Formula, System, Method, Net spin on all the Al atoms [electrons], Net spin on all the N atoms [electrons], Net spin on all the Sc atoms [electrons], Net spin on all the Zr atoms [electrons]
2H-AlN, "zirconium dopant on an aluminum site neighboring a scandium dopant on an aluminum site, charge state 0, total spin 1/2, approximate point group C1", DD-PBE0 on HSE06 geometries, 0.14, 0.24, 0.29, 0.32